We ran r2SCAN+rVV10 on rescaled r2SCAN geometries on sulfur diffusing interstitially in W (wolfram) [Im3̄m] (remark: not checked against measurements; the barrier differs much at the rougher settings that chose the path) and found that its migration barrier for diffusion in three dimensions (without zero-point energy) is 0.22 eV and its migration barrier for diffusion in three dimensions (with zero-point energy from r2SCAN) is 0.20 eV.
When fluorine diffusing interstitially in CoSi (cobalt monosilicide) [P2₁3] is calculated with RPBE on rescaled r2SCAN geometries (remark: not checked against measurements), the migration barrier for diffusion in three dimensions (without zero-point energy) is 0.51 eV and the migration barrier for diffusion in three dimensions (with zero-point energy from r2SCAN) is 0.49 eV.